compound  space group  method  result
Cs2Ag3Br5  C2/m  r2SCAN+rVV10  mean Bader charge on cesium atoms 0.84 e; mean Bader charge on silver atoms 0.48 e; mean Bader charge on bromine atoms -0.62 e
Mn3I7Br  P3m1  r2SCAN+U+rVV10  mean Bader charge on manganese atoms 1.23 e; mean Bader charge on iodine atoms -0.43 e; mean Bader charge on bromine atoms -0.67 e
Zr3SnN  Cmcm  r2SCAN  mean Bader charge on zirconium atoms 1.23 e; mean Bader charge on tin atoms -1.72 e; mean Bader charge on nitrogen atoms -1.97 e
La2FeGa10  I4/mmm  r2SCAN  mean Bader charge on lanthanum atoms 1.45 e; mean Bader charge on iron atoms -0.12 e; mean Bader charge on gallium atoms -0.28 e